Computed values

hexagonal SrIn3 in P6_3/mmc, #194, compare: mixture
functional: PBEsol
GGA-PBEsol atomic volume: 27.39 Å³ per atom
PBEsol formation enthalpy ΔHf at 0 K: -0.369 eV/atom